Computed values

A Cl atom (in ClOS; bonded to S, and to Hf of the surface) of reacted SOCl2 (split into ClOS (on Hf and O) and Cl (on Hf)) on clean (-111)-oriented monoclinic HfO2 surface (coverage 0.76 per nm²) was studied in r²SCAN ΔSCF on r²SCAN+rVV10 geometries (remark: not checked against measurements; other products may be lower), where its Cl 2p3/2 BE shift (reference: Cl attached to S in SOCl2 vapor) equals -2.30 eV, its ΔBE_initial(Cl 2p3/2) vs. Cl bonded to S in SOCl2(g) equals -0.65 eV and its electronic relaxation part of the chlorine 2p3/2 XPS shift, referenced to Cl attached to S in SOCl2 vapour equals -1.65 eV.